DFT results

## (0001)-oriented Ba3 Mn1 N3 surface [P6<sub>3</sub>/m], Ba3 Mn1 N3 termination above Ba3 Mn1 N3
DFT-r2SCAN results
perpendicular relaxation of the outermost barium atoms away from the slab's central plane: 0.00 Å
perpendicular relaxation of the outermost manganese atoms away from the slab's central plane: -0.17 Å
perpendicular relaxation of the outermost nitrogen atoms away from the slab's central plane: -0.13 Å